Calculations on the (10-10) surface plane of HfAuAl in No. 189 (17.5 Å thin film) with r²SCAN yield an average DOS within approximately ±0.2 eV of the Fermi level of 0.469 states/eV per atom.
With HSE, we obtain for Bi substituting for Sb in RbSrSb in No. 129 (1 out of 8) an a-axis lattice constant of 5.686 angstrom, a lattice constant c of 8.596 angstrom, a mean distance between the dopant and its 5 nearest neighbours of 3.435 angstrom and a lattice volume change on a per-atom basis of 0.563 %.
Calculations on the (11-20) surface plane of Sc2PBi in No. 194 (7.6 Å thin film) with HSEsol+SOC yield a calculated E_gap of 0.00 eV.
Calculations on Cr substituting for Pd in pyrite-type PdN2 in No. 205 (1 out of 16) with r²SCAN yield an a-axis lattice constant of 4.975 angstrom, a mean distance between the dopant and its 6 nearest neighbours of 2.135 angstrom and a lattice volume change on a per-atom basis of -2.402 %.
With GGA-PBEsol, we obtain for CoNi5Cu4 in P4/mmm an enthalpy of formation of 0.03 eV/atom.
With rMS-RPBEl, we obtain for the (1 1 0) surface plane of FeRh2In in No. 225 (8.7 Å thin film) an average DOS within approximately ±0.2 eV of the Fermi level of 0.525 states/eV per atom, a spin polarisation in the vicinity of the Fermi level of -32.87 % and a largest atomic spin magnetic moment of 3.372 μ_B.
With SevenNet-0 (machine-learned potential), we obtain for the (11-20) surface plane of hcp Au (5.7 Å thin film) a surface formation energy of 0.84 J m-2. Measurements on Au (Fm-3m) find a mean surface energy of 1.41 J/m² (near melting point).
Calculations on the (0 1 0) surface plane of Mg2Pt3Al in No. 65 (18.5 Å thin film) with HSE (remark: doubtful: it includes the strain energy of another functional's geometry) yield a surface formation energy of 1.72 J m-2.
Calculations on V3Sn in P4/mmm with OFR2 yield an average DOS within approximately ±0.4 eV of the Fermi level of 0.920 states/eV per atom.
With PET-OMat-S (machine-learned potential), we obtain for KTl2Br3 in No. 71 an incompressibility of 15 GPa.
With optB88-vdW, we obtain for a neutral O interstitial in Y6AsSe5 in C2/m (36-atom cell, from the pure elements) (remark: doubtful: it includes the strain energy of another functional's geometry) a defect formation energy of -4.56 eV.
With r²SCAN, we obtain for Cu substituting for Cd in BaCdOSe in No. 186 (1 out of 8) an energy of substitution of 1.75 eV.